## intermetallic YCuIn5 [P4/mmm]
HSE06 results
heat of formation: -0.29 eV/atom

## intermetallic SrAuZn2Sn [Imm2]
PET-MAD-S 1.6 (machine-learned potential) results
heat of formation: -0.47 eV/atom

## ZnAlPSe [R3m]
LAK results
remark: doubtful: it includes the strain energy of another functional's geometry
heat of formation: -0.81 eV/atom

## indium orthotantalate [I41/a]
HSE06 results
heat of formation: -2.33 eV/atom

## CuGeF6 [P-1]
LDA results
remark: doubtful: it includes the strain energy of another functional's geometry
heat of formation: -2.24 eV/atom

## intermetallic TiHfNi [Fmmm]
AM05 results
remark: doubtful: it includes the strain energy of another functional's geometry
heat of formation: -0.28 eV/atom

## intermetallic LaAu4In [F-43m]
r2SCAN results
heat of formation: -0.52 eV/atom

## Ga6SbAs5 [Cm]
PET-OMAD-S (machine-learned potential) results
heat of formation: -0.15 eV/atom

## PtGe2 [Fm-3m]
rMS-RPBEl results
heat of formation: -0.40 eV/atom

## Mg2ScPd3 [P4/mmm]
r2SCAN results
heat of formation: -0.80 eV/atom

## Mg6NPAs2 [Fm-3m]
r2SCAN+rVV10 results
heat of formation: -0.66 eV/atom

## intermetallic La3Au [P4/mmm]
r2SCAN+D4 results
heat of formation: -0.40 eV/atom